Simulation summary

one added water molecule (whole or as two hydroxyls) in amorphous InGaZnO4 of low density (5.24 g/cm³), at a site beside a void where it rests at charge 0 as two hydroxyls, with O bonded to Zn at 2.04 Å, In at 2.15 Å, In at 2.61 Å, and O bonded to Zn at 1.90 Å, Zn at 2.00 Å / DFT (r2SCAN) (remark: a learned potential made the glass; not checked against measurements, and a related check on crystals missed; one site in one model) / energy difference ΔE (two hydroxyls minus intact molecule) -0.39 eV
one added water molecule (whole or as two hydroxyls) in amorphous In-Ga oxide (In:Ga = 3:1), at a site beside a void where it rests at charge 0 as two hydroxyls, with O bonded to Ga at 1.97 Å, In at 2.23 Å, In at 2.63 Å, and O bonded to Ga at 1.91 Å, In at 2.28 Å / DFT (r2SCAN) (remark: a learned potential made the glass; not checked against measurements, and a related check on crystals missed; one site in one model) / energy difference ΔE (two hydroxyls minus intact molecule) -0.78 eV